First-principles data

[PBEsol on r2SCAN+rVV10 geometries] freestanding anatase (I41/amd) TiO₂ (101) slab with 6 cation layers, (2×1) surface supercell, unpassivated, 2 Dy_Ti + 1 V_O per 39 Å², dopants in the central layers (remark: not checked against measurements): solution energy (taking up bixbyite Dy2O3 and giving off rutile TiO2) = 1.001 eV per Dy, absolute change in vacuum-level offset upon doping = 0.17 eV